At the r2SCAN level, F in an interstitial position paired with B at the Si position in α-quartz SiO<sub>2</sub> (charge -1, C1 symmetry, local vibrational mode: the highest of 4, mainly a stretch of O-B) (remark: its lab check passed, but had no case like this) shows an isotope shift of the harmonic wavenumber (¹⁰B in place of ¹¹B at the defect's B) of 36.3 cm-1 and an isotope shift of the harmonic wavenumber (¹⁸O in place of ¹⁶O at an O 1.36 Å from the defect's B) of -24.4 cm-1.

At the r2SCAN level, Ti at the Hf position paired with C at the O position in monoclinic HfO<sub>2</sub> (charge +4, at a 3-fold site of O, C1 symmetry, local vibrational mode: the 3rd highest of 3) (remark: its lab check passed, but had no case like this; may lie within the host's longitudinal optical band) shows an isotope shift of the harmonic wavenumber (¹³C in place of ¹²C at the defect's C) of -4.2 cm-1.

At the r2SCAN level, O in an interstitial position paired with F in an interstitial position in Si (charge -1, Cs symmetry, local vibrational mode: the 2nd highest of 2) shows an isotope shift of the harmonic wavenumber (¹⁸O in place of ¹⁶O at the defect's O) of -10.9 cm-1.